compound & symmetry & lab value & functional & aggregate compressional wave velocity VP [km/s] & polycrystalline transverse sound velocity [km/s] & Debye characteristic temperature from elastic data [K] \\
\hline
Ac2Li6AsP3 & #8 & - & DFT (PBEsol) & 4.760 & 2.922 & 361.1 \\
Zr4Rh4InGa3 & Imm2 & - & DFT (PBEsol) & 4.835 & 2.175 & 284.6 \\
KNbO3 & Pm-3m & - & DFT (PBEsol) & 8.592 & 5.039 & 714.7 \\
Ga2AlIn2P4As & #8 & - & PET-OMAD-S (machine-learned potential) & 5.162 & 2.830 & 332.1 \\
Mg2Si & Fm-3m & Debye temperature 398 K & PET-OMat-S (machine-learned potential) & 7.871 & 4.818 & 569.5 \\
Ba4SeSTe2 & #25 & - & DFT (PBEsol) & 3.563 & 2.019 & 199.6 \\
AlSc3Cu4Sr4N4 & #107 & - & DFT (PBEsol) & 4.483 & 1.947 & 247.1 \\
Ag2YLaCa2Te6 & #12 & - & DFT (PBEsol) & 3.291 & 1.776 & 191.4 \\